DFT results

Formula & System & Functional & Remark & Result \\
\hline
non-crystalline In–Ga–Zn oxide with [In]:[Ga]:[Zn] = 1:2:1 & In atom (bonded to 6 O; 3.78 Å from the defect) at an O vacancy holding one H (charge +1; as H on metal; the missing O was bonded to 1 In, 2 Ga and 1 Zn; nearest metals Ga at 1.8 Å, In at 2.0 Å, Ga at 2.5 Å, Zn at 2.6 Å and Ga at 3.7 Å) & HSE06 on r2SCAN geometries & such values missed their lab check, which had only other elements; a learned potential made the glass & ¹¹⁵In quadrupole coupling C_Q (eQV_zz/h) -437 MHz \\
non-crystalline In–Ga–Zn oxide with [In]:[Ga]:[Zn] = 2:2:1 & In atom (bonded to 6 O; 3.89 Å from the defect) at interstitial H (charge -1; as H on metal; nearest metals In at 1.8 Å, In at 1.9 Å, Ga at 2.7 Å, Ga at 3.2 Å and In at 3.4 Å) & LAK on r2SCAN geometries & such values missed their lab check, which had only other elements; a learned potential made the glass; usually not the lowest form at this charge; the sign means little, as η is near 1 & ¹¹⁵In quadrupole coupling C_Q (eQV_zz/h) 151 MHz \\
non-crystalline In–Ga–Zn oxide with [In]:[Ga]:[Zn] = 3:1:2 & In atom (bonded to 5 O at 2.11 to 2.28 Å), defect-free, quenched sample 4 & r²SCAN & such values missed their lab check, which had only other elements; a learned potential made the glass & ¹¹⁵In quadrupole coupling C_Q (eQV_zz/h) 96 MHz; asymmetry parameter η of the electric field gradient tensor 0.22 \\
non-crystalline In–Ga–Zn oxide with [In]:[Ga]:[Zn] = 5:1:3 & In atom (bonded to 5 O at 2.06 to 2.28 Å), defect-free, quenched sample 3 & r²SCAN & such values missed their lab check, which had only other elements; a learned potential made the glass & ¹¹⁵In quadrupole coupling C_Q (eQV_zz/h) -210 MHz; asymmetry parameter η of the electric field gradient tensor 0.72 \\
low-density amorphous InGaZnO₄ (5.24 g/cm³) & In atom (with a share of the trapped electrons; neighbours O at 2.15, 2.16, 2.21, 2.34 and 2.50 Å; nearest metal In at 3.04 Å; 3.4 Å from the defect) at an O vacancy holding one H (charge -1; as H on metal; the missing O was bonded to 1 In, 1 Ga and 1 Zn; nearest metals Ga at 1.8 Å, Zn at 2.1 Å, In at 2.3 Å, Zn at 2.9 Å and Zn at 3.2 Å) & HSE06 on r2SCAN geometries & such values missed their lab check, which had only other elements; a learned potential made the glass; it may ionize in a larger cell; metals trap two of the electrons, and in HSE06 such forms are almost never as stable as charge +1; the sign means little, as η is near 1 & ¹¹⁵In quadrupole coupling C_Q (eQV_zz/h) 172 MHz; asymmetry parameter η of the electric field gradient tensor 0.90 \\
amorphous indium gallium oxide with an atomic In:Ga ratio of 1:1 & In atom (bonded to 5 O at 2.07 to 2.31 Å), defect-free, quenched sample 3 & r²SCAN & such values missed their lab check, which had only other elements; a learned potential made the glass; the sign means little, as η is near 1 & ¹¹⁵In quadrupole coupling C_Q (eQV_zz/h) 318 MHz; asymmetry parameter η of the electric field gradient tensor 0.94 \\
non-crystalline In–Ga–Zn oxide with [In]:[Ga]:[Zn] = 4:2:3 & In atom (bonded to 4 O; to 5 O without the defect; 3.92 Å from the defect) at an O vacancy (charge +2; the missing O was bonded to 2 In, 1 Ga and 1 Zn; nearest metals Zn at 1.8 Å, Ga at 2.5 Å, In at 2.6 Å, In at 2.7 Å and Zn at 3.5 Å) & LAK on r2SCAN geometries & such values missed their lab check, which had only other elements; a learned potential made the glass; the structure isn't a minimum in HSE06 & ¹¹⁵In quadrupole coupling C_Q (eQV_zz/h) -356 MHz \\
glassy In₂O₃ & In atom (bonded to 6 O; 3.72 Å from the defect) at an O vacancy holding one H (charge +1; as H on metal; the missing O was bonded to 3 In; nearest metals In at 2.0 Å, In at 2.2 Å, In at 2.5 Å, In at 3.2 Å and In at 3.7 Å) & r²SCAN & such values missed their lab check, which had only other elements; a learned potential made the glass & ¹¹⁵In quadrupole coupling C_Q (eQV_zz/h) 339 MHz; asymmetry parameter η of the electric field gradient tensor 0.15 \\
amorphous In-Ga-Zn oxide (In:Ga:Zn = 1:4:1) & In atom (neighbours O at 2.01, 2.11, 2.11, 2.14 and 2.24 Å; nearest metal Zn at 3.17 Å; 2.41 Å from the defect) at interstitial H (charge +1; as a hydroxyl; nearest metals In at 2.4 Å, Ga at 2.5 Å, Ga at 2.6 Å, Ga at 2.8 Å and Ga at 3.0 Å) & HSE06 on r2SCAN geometries & such values missed their lab check, which had only other elements; a learned potential made the glass & ¹¹⁵In quadrupole coupling C_Q (eQV_zz/h) -135 MHz; asymmetry parameter η of the electric field gradient tensor 0.17 \\
non-crystalline In–Ga–Zn oxide with [In]:[Ga]:[Zn] = 1:3:2 & In atom (bonded to 5 O; 3.95 Å from the defect) at interstitial H (charge +1; as a hydroxyl; nearest metals Zn at 2.5 Å, In at 2.7 Å, Zn at 2.8 Å, Ga at 3.0 Å and Zn at 3.0 Å) & HSE06 on r2SCAN geometries & such values missed their lab check, which had only other elements; a learned potential made the glass & ¹¹⁵In quadrupole coupling C_Q (eQV_zz/h) 434 MHz \\
amorphous indium zinc oxide with an atomic In:Zn ratio of 2:1 & In atom (bonded to 5 O and 1 H; to 5 O without the defect; 2.10 Å from the defect) at interstitial H (charge -1; as H on metal; nearest metals Zn at 1.6 Å, In at 2.1 Å, In at 3.1 Å, In at 3.6 Å and Zn at 3.6 Å) & LAK on r2SCAN geometries & such values missed their lab check, which had only other elements; a learned potential made the glass; usually not the lowest form at this charge & ¹¹⁵In quadrupole coupling C_Q (eQV_zz/h) -201 MHz \\
amorphous indium zinc oxide with an atomic In:Zn ratio of 5:1 & In atom (bonded to 6 O at 2.07 to 2.50 Å), defect-free, quenched sample 2 & HSE06 on r2SCAN geometries & such values missed their lab check, which had only other elements; a learned potential made the glass; the sign means little, as η is near 1 & ¹¹⁵In quadrupole coupling C_Q (eQV_zz/h) 244 MHz \\
amorphous In-Zn oxide (In:Zn = 1:5) & In atom (bonded to 5 O; 3.39 Å from the defect) at an O vacancy holding one H (charge +1; as H on metal; the missing O was bonded to 3 In; nearest metals In at 2.1 Å, In at 2.2 Å, In at 2.9 Å, In at 3.5 Å and Zn at 3.6 Å) & r²SCAN & such values missed their lab check, which had only other elements; a learned potential made the glass & ¹¹⁵In quadrupole coupling C_Q (eQV_zz/h) 246 MHz; asymmetry parameter η of the electric field gradient tensor 0.84 \\
amorphous In-Zn oxide (In:Zn = 1:3) & In atom (bonded to 5 O; 3.04 Å from the defect) at interstitial H (charge -1; as H on metal; nearest metals Zn at 1.7 Å, Zn at 1.7 Å, In at 2.6 Å, Zn at 2.8 Å and Zn at 3.0 Å) & LAK on r2SCAN geometries & such values missed their lab check, which had only other elements; a learned potential made the glass; usually not the lowest form at this charge; includes a lasting rearrangement of the glass & ¹¹⁵In quadrupole coupling C_Q (eQV_zz/h) -311 MHz \\
non-crystalline In–Ga–Zn oxide with [In]:[Ga]:[Zn] = 2:1:1 & In atom (bonded to 6 O at 2.14 to 2.28 Å), defect-free, quenched sample 2 & r2SCAN with semicore states & such values missed their lab check, which had only other elements; a learned potential made the glass & ¹¹⁵In quadrupole coupling C_Q (eQV_zz/h) 144 MHz \\
non-crystalline In–Ga–Zn oxide with [In]:[Ga]:[Zn] = 4:1:1 & In atom (bonded to 4 O; 2.72 Å from the defect) at interstitial H (charge +1; as a hydroxyl; nearest metals In at 2.6 Å, In at 2.6 Å, In at 2.7 Å, In at 3.2 Å and In at 3.5 Å) & HSE06 on r2SCAN geometries & such values missed their lab check, which had only other elements; a learned potential made the glass; the structure isn't a minimum in HSE06 & ¹¹⁵In quadrupole coupling C_Q (eQV_zz/h) 231 MHz \\
amorphous indium gallium oxide with an atomic In:Ga ratio of 1:2 & In atom (bonded to 5 O at 2.07 to 2.21 Å), defect-free, quenched sample 2 & r²SCAN & such values missed their lab check, which had only other elements; a learned potential made the glass & ¹¹⁵In quadrupole coupling C_Q (eQV_zz/h) -186 MHz; asymmetry parameter η of the electric field gradient tensor 0.86 \\
amorphous In-Ga-Zn oxide (In:Ga:Zn = 10:1:1) & In atom (bonded to 6 O; to 5 O without the defect; 3.04 Å from the defect) at an O vacancy holding one H (charge -1; as H on metal; the missing O was bonded to 4 In; nearest metals In at 1.7 Å, In at 1.9 Å, In at 2.2 Å, In at 3.1 Å and In at 3.7 Å) & LAK on r2SCAN geometries & such values missed their lab check, which had only other elements; a learned potential made the glass; it may ionize in a larger cell; metals trap two of the electrons, and in HSE06 such forms are almost never as stable as charge +1 & ¹¹⁵In quadrupole coupling C_Q (eQV_zz/h) -269 MHz \\
amorphous In-Ga oxide (In:Ga = 3:1) & In atom (bonded to 5 O; 3.21 Å from the defect) at an O vacancy (charge +2; the missing O was bonded to 4 In; nearest metals In at 2.4 Å, In at 2.5 Å, In at 2.6 Å, In at 3.1 Å and In at 3.2 Å) & HSE06 on r2SCAN geometries & such values missed their lab check, which had only other elements; a learned potential made the glass; includes a lasting rearrangement of the glass & ¹¹⁵In quadrupole coupling C_Q (eQV_zz/h) 184 MHz \\
amorphous indium zinc oxide with an atomic In:Zn ratio of 1:1 & In atom (bonded to 6 O at 2.11 to 2.38 Å), defect-free, quenched sample 3 & HSE06 on r2SCAN geometries & such values missed their lab check, which had only other elements; a learned potential made the glass & ¹¹⁵In quadrupole coupling C_Q (eQV_zz/h) -170 MHz \\
non-crystalline In–Ga–Zn oxide with [In]:[Ga]:[Zn] = 2:1:2 & In atom (bonded to 4 O; to 5 O without the defect; 2.59 Å from the defect) at an O vacancy holding one H (charge +1; as H on metal; the missing O was bonded to 3 In and 1 Zn; nearest metals Zn at 1.8 Å, In at 2.2 Å, In at 2.4 Å, In at 2.6 Å and In at 3.2 Å) & HSE06 on r2SCAN geometries & such values missed their lab check, which had only other elements; a learned potential made the glass; the sign means little, as η is near 1 & ¹¹⁵In quadrupole coupling C_Q (eQV_zz/h) 250 MHz \\